DFT results

junction between β-Al0.25In0.25Ga1.5O3 and β-Al1.5In0.25Ga0.25O3, coherently strained to (010)-oriented β-Al0.25In0.25Ga1.5O3 by a dielectric-dependent hybrid+SOC -> conduction band step from β-Al0.25In0.25Ga1.5O3 to β-Al1.5In0.25Ga0.25O3 0.927 eV, computed energy gap of β-Al0.25In0.25Ga1.5O3 4.94 eV, computed energy gap of β-Al1.5In0.25Ga0.25O3 6.07 eV
CrIr on amorphous Al2O3 by r²SCAN with HSE06 band edges (remark: a learned potential made the glass; doubtful) -> p-type Schottky barrier height 3.88 eV
hexagonal GaS (0001) on tetragonal ZrO2 (101) by r²SCAN+rVV10 with HSE06 band edges -> valence band step from ZrO2 to GaS 1.55 eV, conduction band step from ZrO2 to GaS -1.87 eV
Sc3SiTe2 [No. 12] by r²SCAN+rVV10 -> V/N 24 A^3/atom
P4/nmm PrSF(001) on Pm-3m BaSnO3(100) by r²SCAN+rVV10 -> work of separation 1.27 J/m^2, shortest interfacial contact distance 2.47 Å, potential step due to the interface dipole 0.631 eV
hexagonal BeO (10-10)/tetragonal BaTiO3 (210) stack by r²SCAN+rVV10 -> work of separation 1.64 J/m^2, shortest interfacial contact distance 1.60 Å, potential step due to the interface dipole 0.665 eV
tetragonal WSi2 (001)/tetragonal ZnSnSb2 (100) by r²SCAN+rVV10 with HSE06 band edges (remark: this method failed a lab check: a barrier's change between two metals on one substrate) -> n-type Schottky barrier height 0.390 eV, p-type Schottky barrier height -0.0275 eV
rhombohedral Al4C3 (0001)/monoclinic NiPS3 (001) stack by r²SCAN+rVV10 -> work of separation 0.572 J/m^2, shortest interfacial contact distance 2.74 Å, potential step due to the interface dipole -0.565 eV
cubic LaPt2 (100)/cubic LuMg (100) stack by r²SCAN+rVV10 -> work of separation 3.46 J/m^2, shortest interfacial contact distance 2.51 Å, Φ(LaPt2) − Φ(LuMg) 0.783 eV
tetragonal ZrGeO4 (001) on rhombohedral BaSnF6 (01-12) by r²SCAN+rVV10 with HSE06 band edges -> valence band step from BaSnF6 to ZrGeO4 2.35 eV, conduction band step from BaSnF6 to ZrGeO4 0.423 eV
orthorhombic InI (001)/orthorhombic SnS (100) stack by r²SCAN+rVV10 -> work of separation 0.349 J/m^2, shortest interfacial contact distance 3.32 Å, potential step due to the interface dipole 0.262 eV
Lu3Hf on amorphous ZrO2 by r2SCAN (remark: a learned potential made the glass; this method failed a lab check: effective work function on HfO₂) -> eWF 3.58 eV
orthorhombic CaNb2O6 (100)/tetragonal Zr3GeO8 (101) stack by r²SCAN+rVV10 -> work of separation 1.95 J/m^2, shortest interfacial contact distance 2.14 Å, potential step due to the interface dipole -2.71 eV
cubic VN (100)/cubic PbS (100) stack by r²SCAN+rVV10 -> shortest interfacial contact distance 2.75 Å, potential step due to the interface dipole 0.334 eV
orthorhombic NiSi (001)/tetragonal HgCdTe2 (001) [zincblende (100)] stack, fit 2 by r²SCAN+rVV10 (remark: this method failed a lab check: work of separation) -> work of separation 0.859 J/m^2
cubic Cu3Au (111)/trigonal La2O2Se (0001) stack by r²SCAN+rVV10 (remark: this method failed a lab check: work of separation) -> work of separation 0.982 J/m^2
cubic Ta (100)/cubic BaSe (100) stack by r²SCAN+rVV10 -> shortest interfacial contact distance 2.80 Å, potential step due to the interface dipole 1.50 eV
ZrCuSiAs [No. 129] by r2SCAN -> bulk modulus 133 GPa
Pm-3m ScPd3(111) on R-3m Bi2Se3(0001) by r²SCAN+rVV10 (remark: this method failed a lab check: work of separation) -> work of separation 1.29 J/m^2
P63/mmc BN(0001) on P-4m2 InGaSb2(100) [zincblende (110)] by r²SCAN+rVV10 with HSE06 band edges -> valence band step from InGaSb2 to BN -2.58 eV
Pnnm OsAs2(010) on P3221 SiO2(10-10) by r²SCAN+rVV10 -> shortest interfacial contact distance 2.16 Å
cubic K2SiF6 (110) on cubic TiCoSb (110) by r²SCAN+rVV10 with HSE06 band edges -> valence band step from TiCoSb to K2SiF6 -7.95 eV, conduction band step from TiCoSb to K2SiF6 0.854 eV
cubic Au (111)/hexagonal Ni3N (0001) stack by r²SCAN+rVV10 -> work of separation 3.35 J/m^2, shortest interfacial contact distance 2.46 Å, Φ(Au) − Φ(Ni3N) -0.101 eV
Ag (111) on ZnO (11−20) (wurtzite structure) by r²SCAN+rVV10 with HSE06 band edges -> n-type Schottky barrier height 0.356 eV [observed: Ag on ZnO: Schottky barrier for electrons = 0.77 eV ((0001) face, Zn-terminated, n-type)]